Calculated properties

rhombohedral LaInTe2 [R-3m] by r2SCAN+rVV10 shifted to the HSE06 gap -> refractive index for 589 nm light polarised normal to the c axis 3.81, refractive index for 589 nm light polarised parallel to the c-axis 3.96
BaMnSe2 [P21/c] by r2SCAN+rVV10 shifted to the HSE06 gap -> real part of the refractive index at 589 nm with the electric field 27° off the a axis 2.33, refractive index along the b axis at 589 nm 2.38, refractive index (589 nm, 35° from c) 2.43
trigonal SrBiPuO6 [P-31c] by r2SCAN shifted to the HSE06 gap -> refractive index for 589 nm light polarised normal to the c axis 2.58, refractive index for 589 nm light polarised parallel to the c-axis 2.15
orthorhombic Pb(IO3)2 [Pbcn] by r2SCAN+rVV10 shifted to the HSE06 gap -> refractive index along the a axis at 589 nm 2.23, refractive index along the b axis at 589 nm 2.28, refractive index for 589 nm light polarised parallel to the c-axis 2.25